Compound	Symmetry	Functional	Shear modulus [GPa]	Young's modulus [GPa]	Poisson ratio	Density [g/cm³]	Hydrostatic bulk modulus [GPa]	Universal anisotropy index
RuY2	I4/mmm, #139	r2SCAN+rVV10	31.2	80.6	0.29	6.19	61.9	1.7
RuCrSrP2	I-4m2, #119	r2SCAN	45.6	115	0.26	5.43	77.1	0.91